[HSE06 on r²SCAN geometries] 4H-SiC (P63mc) with a substitutional Ga concentration of 1.3×10²¹/cm³ (2.78% of C lattice sites), periodically repeated neutral dopants, h site coordinated by 4 Si, r2SCAN lattice constants of the pristine host, site symmetry 3m, no SOC (remark: not checked against measurements; another form is close in energy, and other methods may prefer it; the valence band edge is ill-defined): calculated mean energy of the majority-spin Ga p level in the gap (above the valence band edge) = 0.61 eV, calculated bottom of the majority-spin Ga p level in the gap (above the valence band edge) = 0.52 eV, calculated top of the majority-spin Ga p level in the gap (above the valence band edge) = 0.64 eV, degree of filling of the majority-spin gallium p level in the forbidden gap = 100 %, share on Ga of the majority-spin Ga p level in the gap = 30 %
[DFT-r2SCAN] 4H-SiC (P63mc) at a substitutional Ga doping level of 7.6×10²⁰/cm³ (1.56% of C lattice sites), periodically repeated neutral dopants, h site coordinated by 4 Si, r2SCAN lattice constants of the pristine host, site symmetry 3m, no SOC (remark: not checked against measurements; another form is close in energy, and other methods may prefer it): calculated mean energy of the majority-spin Ga p level in the gap (above the valence band edge) = 0.80 eV, calculated bottom of the majority-spin Ga p level in the gap (above the valence band edge) = 0.56 eV, calculated top of the majority-spin Ga p level in the gap (above the valence band edge) = 1.05 eV, degree of filling of the majority-spin gallium p level in the forbidden gap = 100 %, share on Ga of the majority-spin Ga p level in the gap = 29 %